{"compound": "zinc-blende silicon carbide", "method": "GFN1-xTB (tight binding)", "energy relative to the P3m1 phase [meV atom⁻¹]": -12.23}